DFT results

Na$_{5}$NpTe$_{4}$ in No. 71; r²SCAN+rVV10; calculated E$_{g}$: 1.77 eV
GaVO$_{3}$ in No. 62; HSE06; calculated E$_{g}$: 2.61 eV
SrCa$_{2}$S$_{3}$ in No. 71; HSE06; calculated E$_{g}$: 3.42 eV
rhombohedral CeLi$_{8}$Se$_{6}$ in No. 148; r2SCAN; calculated E$_{g}$: 1.17 eV
Ca$_{5}$Ag$_{6}$In in No. 71; r2SCAN; calculated E$_{g}$: 0.00 eV
VPd$_{3}$Pt$_{4}$ in No. 139; r2SCAN; calculated E$_{g}$: 0.00 eV
PtIn$_{10}$S$_{10}$ in No. 55; HSE06; calculated E$_{g}$: 0.35 eV
Sc$_{4}$Rh$_{3}$Au in No. 47; r2SCAN; calculated E$_{g}$: 0.00 eV